r2SCAN ΔSCF on r2SCAN+rVV10 geometries gives an F atom (bonded to Al of the surface; accepting 2 H bonds from O) of reacted HF (split into F (on Al) and H (on O)) on (1-102) face of alpha-phase Al2O3, hydroxylated to 4.1 terminally bound and 4.1 bridge-bonded OH per nm² (areal coverage of 0.82 per square nanometer) (remark: its lab check passed, but had no case like this; other products may be lower) a core-level F 1s binding energy (from the vacuum level of the adsorbate-free surface, calibrated to one measured line) of 689.87 eV.
HSE06 ΔSCF on r2SCAN+rVV10 geometries predicts that an F atom (bonded to Si of the surface; F-surface Si 1.59 Å) of reacted ClF3 (split into Cl (on Si) and 3 × F (on Si)) on dimer-reconstructed Si0.5Ge0.5(100) bearing OH on Si and H on Ge in all dimers, in an alternating left-right pattern along the row (areal coverage of 0.82 per square nanometer) (remark: one random arrangement of the alloy; other products may be lower) has a core-level F 1s binding energy (from the vacuum level of the adsorbate-free surface, calibrated to one measured line) of 690.77 eV.
HSE06 ΔSCF on r2SCAN+rVV10 geometries gives a surface F atom (bonded to Hf, and to Mo of the adsorbate; 2.0 Å below the adsorbate-free surface's top heavy atom) beside intact adsorbed MoO2Cl2 on am-HfO2 with a surface F concentration of 6.7 at./nm² (areal coverage of 0.84 per square nanometer) (remark: its lab check passed, but had no case like this; one small patch, and a learned potential made the glass; the surface is metastable, as it has a lower form; at best metastable, as a reacted form is lower) a core-level F 1s binding energy (from the vacuum level of the adsorbate-free surface, calibrated to one measured line) of 691.16 eV.
r2SCAN ΔSCF on r2SCAN+rVV10 geometries predicts that a surface F atom (bonded to Al; 0.1 Å below the adsorbate-free surface's top heavy atom; F-Al 1.67 Å) beside intact adsorbed HCl on AlN(0001) with 0.75 F per top-layer Al atom (areal coverage of 1.00 per square nanometer) (remark: its lab check passed, but had no case like this; the slab has an unscreened polarization field; the slab's own field lowers the top's lines by roughly 0.55 eV against the substrate's; at best metastable, as a reacted form is lower; a bond of the surface opens) has a core-level F 1s binding energy (from the vacuum level of the adsorbate-free surface, calibrated to one measured line) of 690.40 eV.
PBEsol ΔSCF on r2SCAN+rVV10 geometries predicts that an F atom (in F5Mo; bonded to Mo; one of 5 alike) of the adsorbed product of the step MoF6 → MoF5* + F* on bare Pt(111) (coverage 0.94 per nm²) (remark: its lab check passed, but had no case like this; the program warned about the relaxation's electronic state; the product may have lower forms; a charge-transfer final state, so the main line may lie higher) has a core-level F 1s binding energy (from the Fermi level, calibrated to one measured line) of 683.32 eV.
HSE06 ΔSCF on r2SCAN+rVV10 geometries predicts that a surface F atom (bonded to H and Zn; 0.7 Å above the adsorbate-free surface's top heavy atom; one of 2 alike) beside reacted acetic acid (split into C2H3O2 (on Zn) and H (on F)) on fluorinated wurtzite ZnO(0001), with 5.6 bridging F per nm² (coverage 0.92 per nm²) (remark: its lab check passed, but had no case like this; the slab has an unscreened polarization field; the slab's own field lowers the top's lines by roughly 0.2 eV against the substrate's; other products may be lower) has a core-level F 1s binding energy (from the vacuum level of the adsorbate-free surface, calibrated to one measured line) of 690.67 eV.